Computed values

| Compound | Symmetry | Case | Theory | Remark | Substitution energy E_sub [eV] |
|---|---|---|---|---|---|
| half-Heusler LuPtSb | - | Pb atom occupying a Sb lattice site (PbSb), substitution level 1/8 | HSE06 | doubtful: it includes the strain energy of another functional's geometry | 1.1 |
| CuC2N3 | Cmcm | Ir atom occupying a Cu lattice site (IrCu), substitution level 1/6 | SevenNet-l3i5+D3(BJ) (machine-learned potential) | - | 2.2 |
| Li4SeO5 | C2/c | S atom occupying a Se lattice site (SSe), substitution level 1/4 | mBEEF | doubtful: it includes the strain energy of another functional's geometry | -1.5 |
| nickel bismuth telluride NiBiTe | Pmn21 | Co atom occupying a Ni lattice site (CoNi), substitution level 1/8 | GGA-PBEsol | - | 0.2 |
| Zr5CSb3 | P63/mcm | Ti substituting for Zr (17-fold site), 1 in 20 | WC | doubtful: it includes the strain energy of another functional's geometry | 0.7 |
| Au-Al compound Au7Al3 | P63mc | In atom occupying an Al lattice site (InAl), substitution level 1/12 | GGA-PBEsol | - | 0.5 |
| potassium calcium magnesium arsenide K2CaMgAs2 | P-4m2 | Si atom occupying an As lattice site (SiAs), substitution level 1/8 | MACE-MPA-0 (machine-learned potential) | - | 2.1 |
| cation-ordered rock-salt Li3NbO4 | - | Hf atom occupying a Nb lattice site (HfNb), substitution level 1/4 | GGA-PBEsol | - | 1.2 |
| barium palladium phosphide Ba8Pd3P | R-3m | As atom occupying a P lattice site (AsP), substitution level 1/4 | GGA-PBEsol | - | 0.0 |
| Ni3Se4O10Cl2 | C2/m | Ga atom occupying a Se lattice site (GaSe), substitution level 1/8 | r²SCAN+rVV10 | not the ground state; doubtful: it includes the strain energy of another functional's geometry | -0.8 |
| HfNi2ZnAl4 | I4/mmm | Ti substituting for Hf, 1 in 4 | GAM | doubtful: it includes the strain energy of another functional's geometry | 0.0 |
| strontium tin oxide Sr2SnO4 | P42/ncm | P atom occupying an O lattice site (PO) (site 2 of 3), substitution level 1/16 | HSE06 | doubtful: it includes the strain energy of another functional's geometry | 7.3 |
| TiSnS2Se2 | Cm | As atom occupying a S lattice site (AsS) (site 3 of 3), substitution level 1/12 | mBEEF | doubtful: it includes the strain energy of another functional's geometry | 1.1 |
| PtPd9Zn2 | P4/mmm | Ag substituting for Pd (site 1 of 4), 1 in 36 | MACE-MPA-0 (machine-learned potential) | - | 0.1 |
| Ga3AlN3As | Cm | In substituting for Al (site 1 of 2), 1 in 4 | BEEF-vdW | doubtful: it includes the strain energy of another functional's geometry | 2.3 |
| calcium vanadium oxide CaV2O5 | P21/m | P atom occupying an O lattice site (P_O) (next to 3 V), substitution level 1/20 | r²SCAN | - | 6.4 |